DFT results

| formula | case | functional | remark | XPS chemical shift of Ga 2p3/2 from the substrate component [eV] |
|---|---|---|---|---|
| OH-terminated amorphous InGaZnO4 (6.9 OH nm⁻²) | surface Ga atom (bonded to 4 O, and to N of the adsorbate; 0.8 Å below the adsorbate-free surface's top heavy atom) beside intact adsorbed Zr(NMe2)4, at a coverage of 0.86/nm² | HSE06 ΔSCF on r2SCAN+rVV10 geometries | its lab check passed, but had no case like this; one small patch, and a learned potential made the glass; the surface is metastable, as it has a lower form; at best metastable, as a reacted form is lower | 0.03 |